{"formula": "P-3m1 Mg3Nb6O11(11-20) on I-42d CuGaS2(110)", "xc": "r²SCAN+rVV10 with HSE06 band edges", "valence band step from CuGaS2 to Mg3Nb6O11 [eV]": 0.128, "conduction band step from CuGaS2 to Mg3Nb6O11 [eV]": -0.874}
{"formula": "Sr3GeO(100) (Pnma)/lutetium oxide (110) (Ia-3)", "xc": "r²SCAN+rVV10 with HSE06 band edges", "valence band step from Lu2O3 to Sr3GeO [eV]": 4.23, "conduction band step from Lu2O3 to Sr3GeO [eV]": -0.825}
{"formula": "sodium azide (01-12) (R-3m)/copper indium diselenide (103) (I-42d)", "xc": "r²SCAN+rVV10 with HSE06 band edges", "valence band step from CuInSe2 to NaN3 [eV]": -2.00, "conduction band step from CuInSe2 to NaN3 [eV]": 2.49}
{"formula": "boron phosphide (110) (F-43m)/boron subarsenide (10-11) (R-3m)", "xc": "r²SCAN+rVV10 with HSE06 band edges", "valence band step from B6As to BP [eV]": 1.52, "conduction band step from B6As to BP [eV]": 0.0809}